First-principles data

Compound & Symmetry & Case & Functional & Remark & Result \\
\hline
Rh$_{3}$Hf$_{5}$ & No. 193 & (0001) slab & the study of adsorption in HSE06 (starting from r2SCAN's structures) & - & adsorption energy of H by HSE06 -1.231 eV \\
hexagonal GST147 & - & (0001) slab & the study of adsorption in HSE06 (starting from r2SCAN+rVV10's structures) & at this coverage & adsorption energy of H by HSE06 0.65 eV \\
Sn$_{2}$Pd$_{4}$K & No. 140 & (110) slab & the study of adsorption in HSE06 (starting from r2SCAN's structures) & - & adsorption energy of H by HSE06 -0.84 eV; adsorption energy of CO by HSE06 -1.856 eV; adsorption energy of H less that of CO by HSE06 1.02 eV \\
Cu$_{3}$LaCa & No. 63 & (010) slab & the study of adsorption in HSE06 (starting from r2SCAN's structures) & - & adsorption energy of H by HSE06 -0.465 eV \\
Cd$_{2}$MgSe$_{3}$ & No. 44 & (010) slab & the study of adsorption in HSE06 (starting from r2SCAN+rVV10's structures) & at this coverage & adsorption energy of H by HSE06 1.60 eV \\
In$_{3}$Ni$_{2}$Li$_{3}$ & No. 160 & (0001) slab & the study of adsorption in HSE06 (starting from r2SCAN's structures) & - & adsorption energy of H by HSE06 -0.87 eV; adsorption energy of CO by HSE06 -1.92 eV; adsorption energy of H less that of CO by HSE06 1.05 eV \\
Cu$_{3}$PdSr$_{4}$ & No. 25 & (001) slab & the study of adsorption in HSE06 (starting from r2SCAN's structures) & on one of two sides that nearly tie & adsorption energy of H by HSE06 -0.255 eV; adsorption energy of CO by HSE06 -0.71 eV; adsorption energy of H less that of CO by HSE06 0.45 eV \\
IrTaSi & No. 62 & (210) slab & the study of adsorption in HSE06 (starting from r2SCAN's structures) & - & adsorption energy of H by HSE06 -0.794 eV \\
Al$_{4}$PdTi$_{3}$ & No. 123 & (104) slab & the study of adsorption in HSE06 (starting from r2SCAN's structures) & - & adsorption energy of H by HSE06 -1.12 eV; adsorption energy of N by HSE06 -2.32 eV; adsorption energy of H less that of N by HSE06 1.198 eV \\
BaRu2B2 & I4/mmm & (001) surface, slab: large & the study of adsorption in HSE06 (starting from r2SCAN's structures) & - & adsorption energy of H by HSE06 -0.234 eV \\
Zn$_{4}$CsAs$_{3}$ & No. 123 & (001) slab & the study of adsorption in HSE06 (starting from r2SCAN's structures) & at this coverage & adsorption energy of H by HSE06 1.599 eV; adsorption energy of H less that of CO by HSE06 1.69 eV \\
AlHg$_{2}$AgS$_{4}$ & No. 121 & (001) slab & the study of adsorption in HSE06 (starting from r2SCAN's structures) & - & adsorption energy of H by HSE06 0.87 eV \\